First-principles data

Compound, Space group, System, Method, Remark, Surface energy [J/m²]
Ti2MoAu, P4/mmm, "(110) surface, 4.5 Å film", HSEsol, doubtful: it includes the strain energy of another functional's geometry, 2.15
HfZr2NbN4, R3m, "(11-20) surface, 6.4 Å slab", r2SCAN+SOC, doubtful: it includes the strain energy of another functional's geometry, 2.69
TaPd5Al4, P4/mmm, "(110) surface, 8.4 Å slab", GGA-PBEsol, -, 1.59
Rh6NiAl5, Cmmm, "(010) surface, 6.3 Å slab", PBEsol+SOC, -, 2.24
CaZnP, C2/m, "(001) surface, 12.5 Å slab", PET-MAD-S 1.6 (machine-learned potential), -, 0.56
La2H5, I41/amd, "(110) surface, 5.8 Å slab", r²SCAN, doubtful: it includes the strain energy of another functional's geometry, 0.89
ThPd2Ge2, I4/mmm, "(100) surface, 6.4 Å slab", MACE-MPA-0 (machine-learned potential), -, 1.24
BaPd4Ge4, I4/m, "(001) surface, 7.2 Å slab", GGA-PBEsol, -, 0.83
RaMg2S3, Immm, "(010) surface, 7.8 Å slab", PET-MAD-S 1.6 (machine-learned potential), -, 0.59
InAlSe2, I4/mcm, "(100) surface, 12.2 Å slab", MACE-MPA-0 (machine-learned potential), -, 0.10
CaBi, P4/mmm, "(110) surface, 7.9 Å slab", LDA, doubtful: it includes the strain energy of another functional's geometry, 0.61
Zr2TaSi2, P4/mbm, "(100) surface, 10.2 Å slab", PET-OMAD-S (machine-learned potential), -, 2.53